DFT results

At the PBEsol level, ZnBi₂F₈ (zinc bismuth fluoride) (C2/m) (remark: without LO-TO splitting) shows a highest-frequency Γ mode without LO–TO splitting of 520 cm⁻¹.
According to PBEsol, intermetallic CaCu₄Bi₂ (R3̄m) (remark: without LO-TO splitting) has a highest-frequency Γ mode without LO–TO splitting of 179 cm⁻¹.
According to LDA, ordered Si₀.₁₂₅Ge₀.₈₇₅ (P4̄m2) (-3% uniaxial strain along [110]) (remark: without LO-TO splitting) has a highest-frequency Γ mode without LO–TO splitting of 394 cm⁻¹.
At the HISS level, orthorhombic tungsten monoboride (remark: without LO-TO splitting) shows a highest-frequency Γ mode without LO–TO splitting of 688 cm⁻¹.
According to r2SCAN, Sc2AuGa3 (P3m1) (remark: without LO-TO splitting) has a highest-frequency Γ mode without LO–TO splitting of 246 cm⁻¹.
At the rev-vdW-DF2 level, PtSSe (C2/m) (-1.2% biaxial strain in the (100) plane) (remark: without LO-TO splitting) shows a highest-frequency Γ mode without LO–TO splitting of 334 cm⁻¹.
At the GFN1-xTB (tight binding) level, ordered Sn₀.₂₅Si₀.₇₅ (Cm) (+3% biaxial strain in the (001) plane, other dimensions held) (remark: without LO-TO splitting) shows a highest-frequency Γ mode without LO–TO splitting of 433 cm⁻¹.
At the PBEsol level, Co₂AlGe₂ (cobalt aluminum germanide) (P3̄m1) (remark: without LO-TO splitting) shows a highest-frequency Γ mode without LO–TO splitting of 359 cm⁻¹.